Computed values

r²SCAN run on InAl2N3 (space group Cc) finished: elastic constant C11 = 358 GPa, elastic constant C12 = 119 GPa, elastic constant C13 = 82.3 GPa, elastic constant C22 = 356 GPa, elastic constant C23 = 88.0 GPa, elastic constant C33 = 370 GPa
r²SCAN run on HgZn2S3 (space group Fdd2) finished: elastic constant C11 = 114 GPa, elastic constant C12 = 38.5 GPa, elastic constant C13 = 60.4 GPa, elastic constant C22 = 117 GPa, elastic constant C23 = 60.5 GPa, elastic constant C33 = 91.1 GPa
HSE06 + spin-orbit coupling run on In2AlAs3 (space group I-4m2), mobile electrons finished: thermopower S with 1e+18 carriers/cm³ at 900 K = -310 uV/K, thermopower S with 1e+19 carriers/cm³ at 900 K = -141 uV/K
r²SCAN run on SrScAsO (space group Pmc21) finished: spontaneous polarization = 32.1 μC/cm², upper bound on the polarization switching barrier = 22.8 meV per atom, potential-well depth of the polar phase (upper limit) = -7.7 meV per atom, upper limit of the intrinsic coercive field = 15.3 MV/cm, total-energy difference E(nonpolar reference) − E(polar) = -7.7 meV per atom
r²SCAN run on YAgCr2O8 (space group I-4m2) finished: phonon contribution to the Helmholtz free energy (T = 50 K) = 70 meV per atom, phonon contribution to the Helmholtz free energy (T = 100 K) = 67 meV per atom, phonon contribution to the Helmholtz free energy (T = 200 K) = 55 meV per atom, phonon contribution to the Helmholtz free energy (T = 298 K) = 36 meV per atom, phonon contribution to the Helmholtz free energy (T = 600 K) = -60 meV per atom, phonon contribution to the Helmholtz free energy (T = 1000 K) = -241 meV per atom
r2SCAN+U and HSE06 run on brownmillerite Sr2Fe2O5 (space group Ima2) finished: position of the strongest infrared absorption band = 302 cm⁻¹, maximum IR mode intensity = 917 km/mol, total infrared intensity = 7732 km/mol, max. polar LO freq. = 715 cm⁻¹
r²SCAN run on ZnSc2Se4 (space group Fd-3m) finished: minimum zinc–selenium bond distance d_min = 2.47 Å, minimum scandium–selenium bond distance d_min = 2.70 Å
r2SCAN+U run on MgVF4 (space group Cmmm), 300 K finished: κ_L along a = 14 W m⁻¹ K⁻¹, b-axis lattice thermal conductivity = 13 W m⁻¹ K⁻¹, κ_lat (c axis) = 22 W m⁻¹ K⁻¹
r²SCAN run on ordered ZnSe0.8S0.2 (space group P3m1) finished: elastic constant C11 = 110 GPa, elastic constant C12 = 50.5 GPa, elastic constant C13 = 38.3 GPa, elastic constant C33 = 131 GPa, elastic constant C44 = 25.3 GPa, elastic constant C14 = -0.3 GPa
r2SCAN+rVV10 and r2SCAN run on Ag2HgSiTe3Se (space group Cm) finished: effective e_33 along the optimum direction = 0.76 C/m², maximum longitudinal piezoelectric coefficient d_33* = 51.8 pC/N, maximum shear piezoelectric coefficient d = 73.1 pC/N, absolute value of the hydrostatic piezoelectric modulus d_h = 6.2 pC/N, longitudinal piezoelectric g constant maximised over direction = 320 mV m/N, largest electromechanical coupling k_t² = 9.8 %
r²SCAN run on arsenopyrite-type IrN2 finished: Fröhlich binding energy for holes = 2 meV, Fröhlich binding energy for electrons = 4 meV
r2SCAN + spin-orbit coupling run on K4BeP2 (space group R-3m), mobile holes (h⁺) finished: maximum PF/τ at room temperature = 17 ×10¹⁰ W/(m K² s), maximum PF/τ at 600 K = 19 ×10¹⁰ W/(m K² s), maximum PF/τ at 900 K = 18 ×10¹⁰ W/(m K² s)